Computed values

Within r²SCAN-D4/SMD//B3LYP-D4, H3PO4-induced Si–O bond scission in Si(CH3)(OH)2–OSiH3 (low-k OSG cluster model) in water (3 further explicit waters, etchant at 1 mol/L, associative path) (remark: this method missed its lab check; the change with temperature is unreliable) is found to have a base-10 logarithm of the per-bond Eyring rate in s⁻¹ at 80 °C and an etchant concentration of 1 mol L⁻¹ of 0.0 and a base-10 logarithm of the per-bond Eyring rate in s⁻¹ at 160 °C and an etchant concentration of 1 mol L⁻¹ of 0.4.
Within LC-ωPBE-D3(BJ)/SMD//B3LYP-D4, the cleavage of the Si–Si bond in the Si cluster model Si(OH)3-SiH3 by HCl in water (3 further explicit waters, etchant at 1 mol/L, its parts already together, direct path with no adduct) (remark: this method missed its lab check; the change with temperature is unreliable) is found to have a base-10 logarithm of the per-bond Eyring rate in s⁻¹ at 80 °C and a pre-associated etchant concentration of 1 mol L⁻¹ of -8.1.
the aqueous cleavage of the Si-O bond of Si(OH)3-OSiH3 (a cluster model of SiO2) by F⁻ (6 further explicit waters, etchant at 1 mol/L, associative path) was studied in PBE0-D3(BJ)/SMD//B3LYP-D4 (remark: this method missed its lab check; the change with temperature is unreliable), where its base-10 logarithm of the per-bond Eyring rate in s⁻¹ at 80 °C and an etchant concentration of 1 mol L⁻¹ equals 2.7.
B–O bond cleavage in the borosilicate glass cluster model [B(OH)2F-OSiH3]⁻ by OH⁻ in aqueous solution (3 further explicit waters, etchant at 1 mol/L, dissociative path) was studied in LC-ωPBE-D3(BJ)/SMD//B3LYP-D4 (remark: this method missed its lab check; the change with temperature is unreliable; continuum solvation is poor at so high a charge), where its base-10 logarithm of the per-bond Eyring rate in s⁻¹ at 80 °C and an etchant concentration of 1 mol L⁻¹ equals -2.3.
the hydrolytic cleavage of the Si–O bond in aqueous Si(OH)3-OH (3 further explicit waters, in pure water, associative path) was studied in ωB97M-V/C-PCM//B3LYP-D4 (remark: this method missed its lab check; the change with temperature is unreliable), where its log10(k_Eyring/s⁻¹) per bond at 80 °C in pure water equals -3.3 and its log10(k_Eyring/s⁻¹) per bond at 160 °C in pure water equals -2.1.
Within r²SCAN-D4/SMD//B3LYP-D4, the aqueous cleavage of the B-N bond of B(NH2)(OH)-NHB(NH2)2 (a cluster model of boron nitride) by HF2⁻ (3 further explicit waters, etchant at 1 mol/L, associative path) (remark: this method missed its lab check; the change with temperature is unreliable) is found to have a base-10 logarithm of the per-bond Eyring rate in s⁻¹ at 80 °C and an etchant concentration of 1 mol L⁻¹ of 4.7.
Within LC-ωPBE-D3(BJ)/SMD//B3LYP-D4, the aqueous cleavage of the Si-C bond of Si(OH)2F-CH2SiH3 (a cluster model of SiC or SiCO) by OH⁻ (3 further explicit waters, etchant at 1 mol/L, associative path) (remark: this method missed its lab check; the change with temperature is unreliable) is found to have a base-10 logarithm of the per-bond Eyring rate in s⁻¹ at 80 °C and an etchant concentration of 1 mol L⁻¹ of -6.1.
the aqueous cleavage of the Si-N bond of SiF3-NHSiH3 (a cluster model of silicon nitride) by water (helped by H2PO4⁻) (3 further explicit waters, etchant at 1 mol/L, associative path) was studied in PBE0-D3(BJ)/SMD//B3LYP-D4 (remark: this method missed its lab check; the change with temperature is unreliable; ωB97M-V's Si-N barriers are far below those from measured etch rates), where its base-10 logarithm of the per-bond Eyring rate in s⁻¹ at 80 °C and an etchant concentration of 1 mol L⁻¹ equals 6.5 and its base-10 logarithm of the per-bond Eyring rate in s⁻¹ at 160 °C and an etchant concentration of 1 mol L⁻¹ equals 7.3.
native-oxide Si-H bond rupture by HCl in aqueous media (Si(OSiH3)3-H cluster model of the oxide on silicon) (3 further explicit waters, etchant at 1 mol/L, its parts already together, direct path with no adduct) was studied in PBE0-D3(BJ)/SMD//B3LYP-D4 (remark: this method missed its lab check; the change with temperature is unreliable), where its base-10 logarithm of the per-bond Eyring rate in s⁻¹ at 80 °C and a pre-associated etchant concentration of 1 mol L⁻¹ equals -7.7.
Within PBE0-D3(BJ)/SMD//B3LYP-D4, the aqueous cleavage of the Si-Ge bond of Si(OSiH3)(GeH3)2-GeH3 (a cluster model of SiGe under its native oxide) by HF (3 further explicit waters, etchant at 1 mol/L, associative path) (remark: this method missed its lab check; the change with temperature is unreliable; ωB97M-V's barriers for Ge and SiGe are far above those from measured etch rates) is found to have a base-10 logarithm of the per-bond Eyring rate in s⁻¹ at 80 °C and an etchant concentration of 1 mol L⁻¹ of -1.3.
the aqueous cleavage of the Sb-O bond of Sb(OH)2-OSb(OH)2 (a cluster model of the native oxide of a III-V compound of Sb) by H2O2 (keeping its O-O bond) (3 further explicit waters, etchant at 1 mol/L, associative path) was studied in LC-ωPBE-D3(BJ)/SMD//B3LYP-D4 (remark: this method missed its lab check; the change with temperature is unreliable), where its base-10 logarithm of the per-bond Eyring rate in s⁻¹ at 80 °C and an etchant concentration of 1 mol L⁻¹ equals 0.0.
Within r²SCAN-D4/SMD//B3LYP-D4, the aqueous cleavage of the Si-C bond of Si(OH)3-CH2NH2 (a cluster model of a low-k film, as made or after a plasma) by OH⁻ (3 further explicit waters, etchant at 1 mol/L, associative path) (remark: this method missed its lab check; the change with temperature is unreliable) is found to have a base-10 logarithm of the per-bond Eyring rate in s⁻¹ at 80 °C and an etchant concentration of 1 mol L⁻¹ of -2.5.
Within LC-ωPBE-D3(BJ)/SMD//B3LYP-D4, the cleavage of the Si–N bond of the silicon nitride cluster model Si(NH2)3-NH2 by HCl in aqueous solution (3 further explicit waters, etchant at 1 mol/L, its parts already together, direct path with no adduct) (remark: this method missed its lab check; the change with temperature is unreliable; a lower path may exist; ωB97M-V's Si-N barriers are far below those from measured etch rates) is found to have a base-10 logarithm of the per-bond Eyring rate in s⁻¹ at 80 °C and a pre-associated etchant concentration of 1 mol L⁻¹ of 5.2.
Within ωB97M-V/C-PCM//B3LYP-D4, the rupture of the Si–N linkage upon H2PO4⁻ attack on Si(NHSiH3)2F–NHSiH3 (a molecular model of silicon nitride) in aqueous media (3 further explicit waters, etchant at 1 mol/L, associative path) (remark: this method missed its lab check; the change with temperature is unreliable; ωB97M-V's Si-N barriers are far below those from measured etch rates) is found to have a base-10 logarithm of the per-bond Eyring rate in s⁻¹ at 80 °C and an etchant concentration of 1 mol L⁻¹ of 5.7 and a base-10 logarithm of the per-bond Eyring rate in s⁻¹ at 160 °C and an etchant concentration of 1 mol L⁻¹ of 5.1.
the aqueous cleavage of the Si-C bond of Si(OH)3-CH2NH2 (a cluster model of a low-k film, as made or after a plasma) by acid hydrolysis with H3O⁺ (3 further explicit waters, etchant at 1 mol/L, associative path) was studied in ωB97M-V/C-PCM//B3LYP-D4 (remark: this method missed its lab check; the change with temperature is unreliable), where its base-10 logarithm of the per-bond Eyring rate in s⁻¹ at 80 °C and an etchant concentration of 1 mol L⁻¹ equals -11.3 and its base-10 logarithm of the per-bond Eyring rate in s⁻¹ at 160 °C and an etchant concentration of 1 mol L⁻¹ equals -7.0.
the oxidation reaction between H2O2(aq) and the silicon-carbon bond of SiF3-CH3 (cluster representation of a low-permittivity organosilicate) (3 further explicit waters, etchant at 1 mol/L, multistep oxidation) was studied in ωB97M-V/C-PCM//B3LYP-D4 (remark: this method missed its lab check; the change with temperature is unreliable; probably too high, as this functional overestimates saddles with a long O-O bond), where its base-10 logarithm of the per-bond Eyring rate in s⁻¹ at 80 °C and an etchant concentration of 1 mol L⁻¹ equals -9.6.